* Co2NiPd2Pt5Cu6 (space group P1): r2SCAN (remark: doubtful: the run may have ended in a false, metastable or unconverged electronic or spin state) energy of mixing from Co2Ni3Pt5Cu6 and Co2Pd3Pt5Cu6 in the P1 structure 14.15 meV/atom